Computed values

When SrAuO2 (space group C2/m) is calculated with MACE-MPA-0 (machine-learned potential), the formation energy from the elements is -1.6 eV atom⁻¹.

When Sn₂Cu₅In (space group #38) is calculated with HSE06 (remark: doubtful: it includes the strain energy of another functional's geometry), the formation energy from the elements is 0.1 eV atom⁻¹.

When FeZr₃O (space group #221) is calculated with PBEsol (remark: not the ground state), the formation energy from the elements is -1.0 eV atom⁻¹.

When PdRb₂As₂ (space group #63) is calculated with PBEsol, the formation energy from the elements is -0.5 eV atom⁻¹.

We ran LDA on Cs₃SbS₃ (space group #160) (remark: doubtful: it includes the strain energy of another functional's geometry) and found that its formation energy from the elements is -1.0 eV atom⁻¹.

We ran r2SCAN on TiCd₆O₈ (space group #225) and found that its formation energy from the elements is -1.6 eV atom⁻¹.

We ran PBEsol on Sn₃PbSe₃S (space group #38) and found that its formation energy from the elements is -0.5 eV atom⁻¹.

In the lab, Cu2ZnSnSe4 (I-4) shows a formation enthalpy of -391.91 kJ/mol (298 K, calorimetry from elements). We ran PBEsol on kesterite CZTSe and found that its formation energy from the elements is -0.4 eV atom⁻¹.

We ran TPSS on TiTlAuAg₂O₄ (space group #111) and found that its formation energy from the elements is -0.8 eV atom⁻¹.

We ran r²SCAN+D3(BJ) on Sn₂ZrS₆ (space group #12) and found that its formation energy from the elements is -1.0 eV atom⁻¹.

We ran BEEF-vdW on Cu₂C₄N₂H₄IBr (space group #1) and found that its formation energy from the elements is -0.1 eV atom⁻¹.

We ran SCAN on CuAuCa₂ (space group #225) and found that its formation energy from the elements is -0.5 eV atom⁻¹.

When In₂Sr₃O₆ (space group #139) is calculated with MS-B86bl (remark: doubtful: it includes the strain energy of another functional's geometry), the formation energy from the elements is -2.1 eV atom⁻¹.

We ran MACE-MPA-0 (machine-learned potential) on Sn₂ZrSr₂BaO₉ (space group #156) and found that its formation energy from the elements is -2.7 eV atom⁻¹.

When PdMn₂Hf₃ (space group #123) is calculated with HSE06, the formation energy from the elements is 0.0 eV atom⁻¹.

We ran rVV10 on Pt₅S₃Se₅Te₂ (space group #156) and found that its formation energy from the elements is -0.3 eV atom⁻¹.

When Ga₅AlCo₄Ir₂ (space group #139) is calculated with r2SCAN, the formation energy from the elements is -0.3 eV atom⁻¹.

We ran optB88-vdW on Sn₃PbTe₄ (space group #65) and found that its formation energy from the elements is -0.3 eV atom⁻¹.

When CuRhS2 (space group R-3m) is calculated with r²SCAN-L, the formation energy from the elements is -0.5 eV atom⁻¹.

We ran SevenNet-0+D3(BJ) (machine-learned potential) on Zn₂SeCl₂ (space group #164) and found that its formation energy from the elements is -0.9 eV atom⁻¹.

We ran HSE06 on Cu₄AlRh (space group #123) and found that its formation energy from the elements is -0.1 eV atom⁻¹.

When SrBa₂As₂ (space group #164) is calculated with PBEsol, the formation energy from the elements is -1.1 eV atom⁻¹.

We ran HSE06 on Al₇Ru (space group #47) and found that its formation energy from the elements is -0.2 eV atom⁻¹.

As measured, Cu3SbS4 (I-42m) has a formation enthalpy of -200 kJ/mol (298 K, EMF). When Cu₃SbS₄ (space group #215) is calculated with PBEsol, the formation energy from the elements is -0.3 eV atom⁻¹.